Calculated properties

Crystal	Space group	Case	Functional	Remark	Result
diamond cubic Si	Fd-3m	interstitial Li, in its lowest form at each charge	r²SCAN	-	isotropic elastic dipole in charge state +1 with the Fermi level at the VBM (positive for lattice expansion) 3.9 eV
B2 NiAl	Pm-3m	Rh on Ni's site	RPBE	not checked against measurements	elastic dipole P, with Pij = P δij (positive for expansion of the host) 3.3 eV
CsCl-type ruthenium aluminide	-	cobalt dopant on an aluminum site	RPBE	not checked against measurements	elastic dipole P, with Pij = P δij (positive for expansion of the host) -2.0 eV